{"formula": "Y5Zr3N8", "sg": "R-3m", "xc": "phonons alone in r²SCAN, at 300 K", "mean free path of electrons at 300 K in r2SCAN, with any correction for spin-orbit coupling [nm]": 9.9, "phonon-limited resistivity at 300 K [μΩ cm]": 14.99}